Simulation summary

Ta₄MoS₈ (space group P6₃/mmc, no. 194); DFT (r2SCAN); formation energy -1.20 eV per atom
Sc₈NiIn₃ (space group P6₃mc, no. 186); DFT (r2SCAN); formation energy -0.45 eV per atom